[PBEsol] LaPdGe2Si, (100) film, about 11 Å thick (on the ordered crystal's own axes), with Pr for the outermost La: mean distance to the nearest neighbour = 2.569 Å, height between the outermost atoms = 9.130 Å, distance from a replaced site to the nearest atom of the rest of the film = 3.015 Å
[BEEF-vdW] Au2Zn2In(101) surface in I4/mmm, 10.7 Å film (remark: doubtful: it includes the strain energy of another functional's geometry): surface energy = 0.71 J/m²
[PBEsol] H8CdCuO4Cl4 in P-1, S_{O} (2-fold site), 1 in 8: lattice constant a = 3.946 Å, lattice constant b = 7.241 Å, lattice constant c = 8.620 Å, mean distance from the doped site to its 2 nearest neighbours = 1.377 Å, change in volume per atom = 5.450 %
[PBEsol] ordered Ba0.75Ca0.25(110) surface in P4/mmm, 6.8 Å film: work function = 2.46 eV
[OFR2] NaAg2AlF6 in R-3, Pb_{Na}, 1 in 4 (remark: doubtful: it includes the strain energy of another functional's geometry): substitution energy = 3.13 eV
[PBEsol] Hf4CoAg(101) surface in P4/mmm, 9.1 Å film: calculated band gap = 0.00 eV
[HSE06] TaMn, (110) film, about 13 Å thick, with Co for the outermost Mn: density of states within about 0.2 eV of the Fermi level = 0.229 states/eV per atom
[PBEsol] CsVP2S7 in C2, neutral Va_{S} (site 2 of 4), 33-atom cell, from the pure elements: defect formation energy = 1.08 eV